Relaxed structures from a DFT study of the gas-phase protolysis WO2Cl2 + CH3SH → WO2(CH3S)Cl + HCl

They can include metastable forms and fragments. Learned potentials proposed many of the starting structures.

A free molecule (1 C, 1 Cl, 3 H, 2 O, 1 S and 1 W atoms, singlet), relaxed in ωB97X-D3(BJ):
9
pbc="F F F"
W 1.246 0.416 0.783
C -1.31 -0.56 -0.721
H -2.348 -0.918 -0.752
H -1.281 0.465 -1.112
H -0.672 -1.214 -1.329
S -0.783 -0.627 1.022
Cl 1.019 2.665 0.592
O 2.169 -0.01 2.137
O 1.96 -0.217 -0.62

The reactants' complex (1 C, 2 Cl, 4 H, 2 O, 1 S and 1 W atoms, singlet), relaxed in ωB97X-D3(BJ):
11
pbc="F F F"
W -1.02 0.727 1.008
Cl -2.193 2.137 2.367
Cl -2.967 -0.435 0.429
O -0.293 1.786 -0.104
O 0.179 0.113 2.047
C 1.54 -0.659 -0.855
H 1.993 -1.312 -1.612
H 1.556 0.393 -1.163
H 2.073 -0.768 0.099
S -0.151 -1.183 -0.53
H -0.718 -0.799 -1.685
